Calculated properties

Formula & System & Theory & Remark & Result \\
\hline
Si(100)-(2×1):H with one H bonded to each Si of every dimer & band of the skeletal bend at N bonded to two C and Hf (mixed with the skeletal bend at Hf bonded to three N and Si; the 3rd highest in wavenumber of 3 such; 2 modes per cell) at the reacting site after the step Si-H* + Hf(NEt2)4 → Si-Hf(NEt2)3* + HNEt2, 1.2 nm² supercell & rev-vdW-DF2 & the product may have lower forms & harmonic wavenumber (intensity-weighted mean) 376 cm-1 \\
H2O adsorbed on Ru(0001) already carrying 2.9 CH2CHCH2 adsorbates per square nanometre & 1.02 nm² surface supercell & rev-vdW-DF2 & - & net Bader charge on the adsorbate -0.03 e; work function change on adsorption -0.02 eV; highest harmonic wavenumber of the adsorbate 3525 cm-1 \\
amorphous multicomponent oxide with In, Ga and Zn cations in a mole ratio of 1:1:4 & Zn atom (bonded to 4 O; to 5 O without the defect; 2.47 Å from the defect) at an O vacancy (charge 0; the missing O was bonded to 2 Ga and 2 Zn; nearest metals Ga at 1.5 Å, Ga at 1.6 Å, Zn at 2.5 Å, Zn at 2.8 Å and Zn at 3.3 Å) & LAK on r2SCAN geometries & such values missed their lab check; a learned potential made the glass; includes a lasting rearrangement of the glass & quadrupole coupling C_Q of ⁶⁷Zn -14.8 MHz \\
hexagonal gallium(III) nitride & complex of a Mn dopant on a Ga site and a Ca dopant on a Ga site (Mn_{Ga}–Ca_{Ga}), charge +1, spin 1, about Cs symmetry, nucleus: Mn with 4 N at 1.73 to 1.83 Å, part of the defect and with the most spin & r2SCAN on HSE06 geometries & transition-metal guests' couplings missed their lab check; the orbital term is left out, and may be large & isotropic ⁵⁵Mn hyperfine coupling a -55.6 MHz; axial ⁵⁵Mn hyperfine coupling b (A∥ = a + 2b) 13.8 MHz \\